{"formula": "double perovskite Ba2NiMoO6", "sg": "Fm-3m", "xc": "r2SCAN+U+rVV10", "bulk modulus [GPa]": 150}
{"formula": "tetragonal CdZn₃S₄", "sg": "No. 121", "xc": "HSE06+D3", "formation energy [eV/atom]": -0.90}
{"formula": "monoclinic Ba₅Bi₅O₁₃(103) slab", "sg": "No. 5", "xc": "r2SCAN+rVV10", "semilocal electron affinity [eV]": 3.39, "semilocal ionisation energy [eV]": 3.79}
{"formula": "monoclinic AlRuO₄", "sg": "No. 14", "case": "Cᵢ", "xc": "DFT (r2SCAN)", "remark": "with the framework broken", "binding energy of one added C atom [eV]": 1.02}
{"formula": "tetragonal Ta₄NbGe₃(310) slab", "sg": "No. 140", "xc": "DFT (r2SCAN)", "work function [eV]": 4.16}
{"formula": "tetragonal Li₂SrCoO₄", "sg": "No. 121", "xc": "DFT (r2SCAN)", "volume [Å³/atom]": 11.7}
{"formula": "FeSi-type MnSi(100) slab", "xc": "RPBE", "adsorption energy of H by RPBE [eV]": -0.11, "adsorption energy of Cl by RPBE [eV]": -1.01, "adsorption energy of H less that of Cl by RPBE [eV]": 0.90}
{"formula": "Li4MnW3O12", "sg": "P1", "case": "neutral O vacancy", "xc": "r2SCAN+U", "change of the net moment by a vacancy [μB]": 0.00}
{"formula": "tetragonal BaLaTi₂O₆", "sg": "No. 123", "xc": "DFT (r2SCAN)", "remark": "the magnetic order is undecided", "largest atomic moment [μB]": 0.07, "magnetisation [T]": 0.02, "size of the spin polarisation at Fermi level [%]": 4, "lead of parallel spins over the best other order [meV per magnetic atom]": 0.0}
{"formula": "orthorhombic YZr₄N₅(103) slab", "sg": "No. 71", "xc": "DFT (r2SCAN)", "surface energy [J/m2]": 1.83}
{"formula": "trigonal Rb₂Al₂Sb₂O₇", "sg": "No. 164", "xc": "r2SCAN+rVV10", "bulk modulus [GPa]": 54}
{"formula": "tetragonal Cu₂InBTe₄", "sg": "No. 82", "xc": "hybrid DFT (HSE06)", "calculated least direct gap [eV]": 1.67}